PET-OMat-S+D3(BJ) (machine-learned potential) run on zinc germanium nitride (space group R3m) finished: heat of formation = -0.16 eV/atom
revPBE run on ZrGeSi4N8 (space group Pm) (remark: doubtful: it includes the strain energy of another functional's geometry) finished: heat of formation = -0.82 eV/atom
DFT (LDA) run on cobalt nickel silicide (CoNiSi4) (space group I41/amd) (remark: doubtful: it includes the strain energy of another functional's geometry) finished: heat of formation = -0.49 eV/atom
DFT-r2SCAN run on potassium rubidium fluoride (KRb5F6) (space group C2/m) finished: heat of formation = -2.88 eV/atom
DFT (LDA) run on hafnium tin zirconium sulfide (HfSn3Zr4S16) (space group C2/m) (remark: doubtful: it includes the strain energy of another functional's geometry) finished: heat of formation = -1.19 eV/atom
DFT-PBE run on Sn3SiGe4 (space group Amm2) finished: heat of formation = 0.22 eV/atom
PET-OMat-S (machine-learned potential) run on TiNbCN (space group I-4m2) finished: heat of formation = -1.06 eV/atom
MACE-MPA-0+D3(BJ) (machine-learned potential) run on indium gallium oxide (InGa3O6) (space group R3) finished: heat of formation = -1.99 eV/atom
PET-OMAD-S (machine-learned potential) run on Ag-Zn compound Ag3Zn (space group Pm-3m) finished: heat of formation = -0.05 eV/atom
DFT-PBE run on thortveitite-type cadmium pyroarsenate (space group C2/m) finished: heat of formation = -1.18 eV/atom
r²SCAN+rVV10 run on Zr2TiSnN4Cl4 (space group Fmm2) finished: heat of formation = -1.59 eV/atom
SevenNet-l3i5 (machine-learned potential) run on Cs4F2ICl (space group P4/m) finished: heat of formation = -2.17 eV/atom
DFT (LDA) run on scandium aluminum gallium nitride (Sc3AlGaN5) (space group Cmcm) (remark: doubtful: it includes the strain energy of another functional's geometry) finished: heat of formation = -1.74 eV/atom
PET-OMat-S+D3(BJ) (machine-learned potential) run on indium gallium selenide (InGaSe2) (space group P-3m1), isolated sheet, 1-layer-thick film finished: heat of formation = -0.44 eV/atom
DFT-r2SCAN run on Rb2B2SeS5 (space group P21) finished: heat of formation = -0.84 eV/atom
MACE-MPA-0 (machine-learned potential) run on CdMnTe2 (space group P-3m1) (remark: not the ground state) finished: heat of formation = -0.22 eV/atom